DFT results

| crystal | space group | theory | shear modulus (VRH average) [GPa] | Hill-averaged Young's modulus [GPa] | elastic modulus C$_{11}$ [GPa] | elastic modulus C$_{12}$ [GPa] | elastic modulus C$_{13}$ [GPa] |
|---|---|---|---|---|---|---|---|
| Tl2AlH5 | P4/mmm | DFT-PBEsol | 13.10 | 33.84 | 50.74 | 0.89 | 21.65 |